Calculated properties

Compound  System  Method  Remark  Infrared intensity (per cell, field normal to the surface) [km/mol]
otherwise hydrogen-saturated 2×1 silicon (001) surface  band of the symmetric Ge-Si stretch of Si bonded to two Cl and two Ge (mixed with the symmetric Si-Cl stretch of Cl bonded to Si; one mode per cell) at the reacting site after the step SiCl2(g) → SiCl2* (at the two atoms of one dimer (bare Ge and bare Ge)), in-plane cell area of 2.4 nm²  rev-vdW-DF2  not checked against measurements; the product may have lower forms; less sure, as it couples to atoms that were held  2.4
α-cristobalite SiO2(101) surface with 4.9 NH2/nm²  band of the wag of NH2 bonded to Hf and Si (mixed with the rock of NH2 bonded to Si; Si-N stretch of NH2 bonded to Si; the lower in wavenumber of 2 such; one mode per cell) at the reacting site after the step N-H* + HfCl4 → N-HfCl3* + HCl, in-plane cell area of 1.6 nm²  rev-vdW-DF2  not checked against measurements; one of several forms of this termination; the product may have lower forms  1.8